[r2SCAN+rVV10] lone Pt adatom on biaxially stretched graphene (3% tensile strain): shortest distance to an C atom at the transition state of the lowest-barrier hop = 2.01 Å, adatom z coordinate at the saddle point of the easiest hop, with the clean surface's topmost atom at z = 0 = 2.05 Å, net Bader charge at the saddle point of the lowest-energy hopping path = 0.07 e, size of the adatom's Hirshfeld spin moment at the activated state of the easiest hop = 0.00 Bohr magnetons
[PBEsol (partly with r2SCAN force constants) + T-matrix and Boltzmann transport] 4H-SiC (space group P63mc), Ti on C's site, 4H polytype, hexagonal (h) C site, charge +1, 1 unpaired electron, Ti relaxed off the site, like an interstitial beside a vacancy, no free-carrier scattering, 1e20 defects/cm³, averaged over directions (remark: the same calculation in r2SCAN missed its lab check on dopants that give free carriers; the defect's scattering is probably a little low; leaves out scattering by the defect's spin or reorientation; from a small supercell, whose images affect the defect strongly): phonon heat conductivity at a temperature of 200 K = 244 W/(m K), phonon heat conductivity at a temperature of 400 K = 108 W/(m K), phonon heat conductivity at a temperature of 600 K = 75.7 W/(m K)
[harmonic transition-state theory on optB88-vdW//rev-vdW-DF2] surface step Rh(CH₃C(O)CHC(CH₂)O)(acac)2* → Rh(acac)2* + CH₃C(O)CHC(CH₂)O* on the Rh(100) surface, acac: acetylacetonate (remark: the same calculation in rev-vdW-DF2 missed its lab check on barriers; close to its periodic image, so may depend on the cell's size; the barrier may be too low, as DFT didn't follow the whole path): log10 of the forward rate constant in s⁻¹ at 200 °C = 2.3, log10 of the forward rate constant in s⁻¹ at 300 °C = 4.2, log10 of the forward rate constant in s⁻¹ at 400 °C = 5.5, common logarithm of the rate constant of the back reaction in s⁻¹ per site, at 300 °C and unit coverages = 3.1
[HSE06 at r2SCAN's lattice] cubic Y₂O₃ (space group Ia-3, #206), fluorine-silicon pair (F(O)–Si(Y)), charge +2, C1 symmetry, local vibrational mode: the 2nd highest of 4 (remark: its lab check passed, but had no case like this): harmonic vibrational wavenumber = 789 cm⁻¹
[ωB97X-D3(BJ)] initial complex of RuHCl₃ with BH₃ on the gas-phase ligand-exchange pathway to RuH₂Cl₂ + BH₂Cl, total electron spin 0: distance between the Ru and Cl atoms whose bond is broken in the reaction = 2.19 Å, Ru-Cl Mayer bond order (bond broken by the reaction) = 1.12, distance between the B and H atoms whose bond is broken in the reaction = 1.31 Å, B-H Mayer bond order (bond broken by the reaction) = 0.55, Ru–H distance (bond formed in the reaction) = 1.75 Å, bond order (Mayer) of the Ru–H bond formed on going from reactants to products = 0.36
[HSE06 on r2SCAN+rVV10 geometries] B1-phase AlN with Dy occupying 25% of cation sites, no applied stress, one SQS realization with cell contents Al₃₆Dy₁₂N₄₈ (remark: the same calculation in r2SCAN+rVV10 missed its lab check): energy difference from the wurtzite phase, E − E_wurtzite = 375.9 meV per formula unit
[HSE06 on r2SCAN geometries] amorphous oxide with a metal composition of In:Ga:Zn = 3:1:2, O atom (bonded to 4 In; 3.38 Å from the defect) at an O vacancy with one H 2.0 Å away (charge -1; as H on metal; the missing O was bonded to 3 In; the metals nearest to the vacant site are In at 1.7 Å, In at 1.7 Å, In at 2.2 Å, Ga at 3.6 Å and Ga at 3.6 Å) (remark: such values missed their lab check; a learned potential made the glass; metals trap two of the electrons, and in HSE06 such forms are almost never as stable as charge +1): NQCC C_Q for ¹⁷O = 3.45 MHz
[HSE06] diamond cubic Si (space group Fd-3m, #227), selenium-selenium pair (Se(Si)–Se(Si)), charge +1, spin 1/2, about D3d symmetry, nucleus: Si with 4 Si at 2.35 to 2.36 Å, 5.86 Å from the atom with the most spin, mean of 12 alike (remark: probably depends on the cell's size; sensitive to the k-mesh; the isotropic part lacks core polarization): ²⁹Si HFC A_xx (principal value of smallest magnitude) = -9.87 MHz, ²⁹Si hyperfine parameter A_2 (principal values ordered by magnitude) = -9.98 MHz, silicon-29 hyperfine interaction along the principal axis of strongest coupling = -11.0 MHz
[r2SCAN+rVV10//rev-vdW-DF2] SiF₄ on Ru/Si-terminated RuSi(110) (CsCl type) with 12.3 F/nm² precoverage, surface cell area 0.97 nm² (remark: the same calculation in rev-vdW-DF2 missed its lab check on clean surfaces; the surface itself rearranges; the layer rearranges into a lower form than its reference; an adsorbed state may be short-lived; the layer has a lower arrangement that the search missed; may include a further rebuilding of the surface): ΔE_ads (negative for stable adsorption) = -0.55 eV, adsorption energy difference from the bare surface (positive if weaker) = -0.28 eV
[r²SCAN] Rh at the Σ13 (431)[-111] symmetric tilt grain boundary in bcc Mo, segregation site: most compressed Mo, boundary area per solute atom = 1.01 nm² (remark: this method missed its lab check): E_seg vs. substitutional solute in bulk Mo (E_seg < 0: segregation favored) = -1.03 eV
[RPBE//rev-vdW-DF2] SiH₄* + F* → SiH₃* + HF* step on Si-terminated WSi₂(112) (tetragonal phase) at 16.9 nm⁻² F precoverage, surface cell area 1.24 nm² (remark: the surface itself rearranges; the layer rearranges into a higher form than its reference, and a lower one may exist; the layer has a lower arrangement that the search missed; may include a further rebuilding of the surface): activation energy of the reverse reaction from the separately adsorbed products = 2.03 eV
[PBE0-D3(BJ)/SMD//B3LYP-D4] Si–Si bond scission by HF₂⁻ in water for the silicon model cluster SiH(SiH₃)₂–SiH₃, 1 additional explicit water molecule(s), etchant 1 mol/L, associative pathway (remark: this method missed its lab check; no saddle was found, so a constrained structure stands in for it; with so few waters the separated reactants lie too high, so the etchant seems too reactive): Gibbs free energy of TS2 (Si–Si bond cleavage) relative to the separated reactants at 25 °C = 127.1 kJ mol⁻¹